Calculations on zinc blende GaN with Nd on 4.17% of the cation sites (stress-free, one quasi-random Ga46Nd2N48 cell) with HSE06 on r²SCAN+rVV10 geometries (remark: this method missed its lab check; 4f levels left out) yield a theoretical band gap (counting any defect levels) of 3.04 eV.